Calculated properties

HSE gives an added F atom (bonded to 1 Ga at 1.84 Å and 1 Al at 2.10 Å with an angle of 149°; 0.7 Å into the amorphous Al2SiO5 from the interface at the Ga face (0001) of GaN) at a Ga dangling bond (backed by three N) with added F (charge 0; 0.2 Å into the GaN from the interface at the Ga face (0001) of GaN) in a stack of Al2SiO5 on GaN(0001) (remark: one small model of the interface) a net charge on F from ground-state IAO population analysis of -0.49 e. HSE06 on HSE06+D3(BJ) geometries gives an added F atom (bonded to 2 Mo at 2.12 to 2.13 Å with an angle of 95°; 1.8 Å into the monolayer MoS2 from the interface) at an S vacancy with added 2 F (charge -1; spin moment 1 μB; 0.7 Å into the monolayer MoS2 from the interface) in a stack of amorphous SiO2 on monolayer MoS2 (remark: one small model of the interface; includes a wider rearrangement of the stack; atoms move off their sites) a net charge on F from ground-state IAO population analysis of -0.51 e. HSE gives an added F atom (bonded to 1 Sn at 2.10 Å, 1 Ga at 2.12 Å and 1 Zn at 2.18 Å; 5.9 Å into the amorphous InGaZnO4 from the interface) at Sn on Ga's site with added F (charge 0; 5.0 Å into the amorphous InGaZnO4 from the interface) in a stack of amorphous SiO2 on amorphous InGaZnO4 (model 2) (remark: one small model of the interface) a net charge on F from ground-state IAO population analysis of -0.56 e.